AM05 predicts that Cu5Ag2 in R-3m, No. 166 (remark: doubtful: it includes the strain energy of another functional's geometry) has a ΔE relative to I4/mmm of 40.97 meV atom⁻¹. r2SCAN+rVV10 gives Ni2CaSb2 in C2/m, No. 12 (remark: doubtful: it includes the strain energy of another functional's geometry) a ΔE relative to I4/mmm of -12.33 meV atom⁻¹. MACE-MPA-0 (machine-learned potential) gives rock-salt SnSe in Fm-3m a ΔE relative to I4/mmm of -9.42 meV atom⁻¹. RPA@r2SCAN predicts that Mo2V in P21/m, No. 11 has a ΔE relative to I4/mmm of 11.15 meV atom⁻¹. RPA@PBEsol gives RuFe2Cr in P4mm, No. 99 (remark: not the ground state; doubtful: it includes the strain energy of another functional's geometry) a ΔE relative to I4/mmm of -40.92 meV atom⁻¹. TPSS predicts that CuPd2Hf in P4/mmm, No. 123 (remark: doubtful: it includes the strain energy of another functional's geometry) has a ΔE relative to I4/mmm of 83.97 meV atom⁻¹. MACE-MPA-0 (machine-learned potential) gives Ni2AgPb in I4/mmm a ΔE relative to I4/mmm of 0.00 meV atom⁻¹. M06-SX predicts that GaSe in P63/mmc, No. 194 (remark: doubtful: it includes the strain energy of another functional's geometry) has a ΔE relative to I4/mmm of 179.5 meV atom⁻¹. HSE predicts that Al3Rh2 in P-3m1, No. 164 (remark: doubtful: it includes the strain energy of another functional's geometry) has a ΔE relative to I4/mmm of 58.14 meV atom⁻¹. HSE03 gives AgTbLa2 in P4/mmm, No. 123 (remark: doubtful: it includes the strain energy of another functional's geometry) a ΔE relative to I4/mmm of 10.40 meV atom⁻¹. WC predicts that NbNi3 in R-3m (remark: doubtful: it includes the strain energy of another functional's geometry) has a ΔE relative to I4/mmm of 35.00 meV atom⁻¹. DFT-LDA gives Cu8Ag in P-31m, No. 162 (remark: doubtful: it includes the strain energy of another functional's geometry) a ΔE relative to I4/mmm of 13.66 meV atom⁻¹. HSE predicts that CaO2 in Fm-3m (remark: doubtful: it includes the strain energy of another functional's geometry) has a ΔE relative to I4/mmm of 1206 meV atom⁻¹. RPA@r2SCAN gives AlV2 in I4/mcm, No. 140 (remark: doubtful: it includes the strain energy of another functional's geometry) a ΔE relative to I4/mmm of 224.4 meV atom⁻¹. PET-MAD-S 1.6 (machine-learned potential) predicts that CaC2-II in C2/c has a ΔE relative to I4/mmm of -13.32 meV atom⁻¹. PET-OMat-S (machine-learned potential) predicts that GaPu in Pm-3m, No. 221 has a ΔE relative to I4/mmm of 54.53 meV atom⁻¹.